compound & space group & system & theory & remark & result \\
\hline
C$_{2}$MoNb$_{2}$Ta & #156 & Sn at the Ta position, 1 out of 4 & TM & doubtful: it includes the strain energy of another functional's geometry & substitution energy 2.66 eV \\
CsSbF$_{4}$ (cesium tetrafluoroantimonate) & #5 & O at the F position (1-fold site), 1 out of 16 & PBEsol & - & calculated widest gap near the Fermi level 2.701 eV; calculated gap between filled and empty levels 0.652 eV \\
AlAs$_{3}$Ga$_{5}$Sb$_{3}$ & #156 & neutral As-on-Ga antisite defect (site 3 of 5), 48 atoms per supercell, pure elements as reference & HSE06 & doubtful: it includes the strain energy of another functional's geometry & formation energy 1.92 eV \\
CdZr(110) slab & #129 & 6.5 Å thin film & PET-OMAD-S (machine-learned potential) & - & surface energy 1.41 J/m² \\